{"compound": "Sb2SrZn2", "space_group": "P-3m1, no. 164", "system": "antimony-on-zinc antisite, at the defect's most favorable μ limit", "method": "r2SCAN+rVV10 with HSE06 band edges", "remark": "further charges may be stable", "formation energy for E_F in the middle of the band gap [eV]": 1.66}
{"compound": "(001)-oriented Bi2MnSe4 surface", "space_group": "C2/m, no. 12", "system": "Se-terminated, with Bi beneath", "method": "r2SCAN+rVV10", "avg. surface energy γ_s [J m⁻²]": 0.30, "average tensile surface stress (τ_11 + τ_22)/2 [N/m]": -0.1}